compound, space group, system, theory, remark, result
C₂EuO₆Rb, R-3, -, r2SCAN meta-GGA, -, energy of formation -2.11 eV per atom
LiO₄ScZr, Pmc2₁, compare: mixture, RPBE against the same mixture, -, energy in RPBE above the mixture of its competing phases 6 meV per atom
LiCoGe, P63/mmc, no spin, r2SCAN meta-GGA, -, density 6.34 g/cm³; cohesive energy 3.50 eV/atom; states at Fermi level 0.613 per eV per atom
Mn₂Si₂U, I4/mmm, -, r2SCAN meta-GGA, -, density 8.06 g/cm³; energy above competing phases -80 meV/atom; cohesive energy 4.73 eV/atom; states at Fermi level 0.46 per eV per atom
AgSTl, Pnma, -, optB86b-vdW, -, volume 23.6 Å³ per atom
Cu₅S₄Sc, C2/m, -, r2SCAN meta-GGA, -, net moment 0.00 μB per atom
alpha′-calcium tetrahydroborate, I-42d, -, HSE06 hybrid DFT, -, computed band gap 6.67 eV
TiCoH3, Cmcm, -, DFT (PBEsol), the magnetic order is undecided, largest atomic moment 0.23 μB; magnetisation 0.13 T; size of the spin polarisation at Fermi level 14 %; lead of parallel spins over the best other order 1 meV per magnetic atom
Pd2CuSn, Fm-3m, compare: mixture, RPBE, -, volume in RPBE 16.30 Å³ per atom; formation energy in RPBE -0.370 eV per atom
Br₄PtTl₂, P4/mmm, -, r²SCAN+rVV10, -, volume 33.2 Å³ per atom
CrO₆OsSr₂, I4/m, -, r2SCAN meta-GGA, -, density 7.19 g/cm³; energy above competing phases -78 meV/atom; cohesive energy 5.65 eV/atom
ZrPtSn, F-43m, -, r2SCAN meta-GGA, -, density 10.37 g/cm³; energy above competing phases -267 meV/atom; cohesive energy 6.03 eV/atom
PbI2, C2/m, -, DFT (PBE), -, net moment 0.00 μB per atom
Cu₄Mg₃Sc, Im-3m, -, r2SCAN meta-GGA, -, shear modulus 38 GPa; Young's modulus 99 GPa
As₃K₂SbTe₂, P2₁/m, -, r²SCAN+rVV10, -, volume 33.1 Å³ per atom
AgCeMg, P-62m, -, DFT (PBE), -, density 5.98 g/cm³; energy above competing phases 19 meV/atom; cohesive energy 2.95 eV/atom; states at Fermi level 2.41 per eV per atom